DFT results

| compound | system | method | remark | ⁹³Nb quadrupolar coupling constant (C_Q) [MHz] | η_Q |
|---|---|---|---|---|---|
| β-silicon nitride | substitutional Nb on the Si site, charge 0, spin 1/2, about Cs symmetry, nucleus: Nb with 5 N at 1.94 to 2.76 Å, part of the defect and with the most spin | HSE06 | not checked against measurements | -59.3 | 0.09 |